Calculated properties

bcc Ta, substitutional Si (Si_Ta) by DFT (PBEsol) (remark: this method missed its lab check) => isotropic elastic dipole (positive for lattice expansion) -5.8 eV
Au (Fm-3m), substitutional Cu (Cu_Au) by DFT (r2SCAN) (remark: the same calculation in PBEsol missed its lab check) => isotropic elastic dipole (positive for lattice expansion) -4.9 eV
fcc Rh, substitutional Sb (Sb_Rh) by DFT (r2SCAN) (remark: the same calculation in PBEsol missed its lab check) => isotropic elastic dipole (positive for lattice expansion) 9.7 eV
c-Si, substitutional Co (Co_Si), lowest formation energy configuration for each q by HSEsol => isotropic elastic dipole in charge state -2 with the Fermi level at the VBM (positive for lattice expansion) -1.1 eV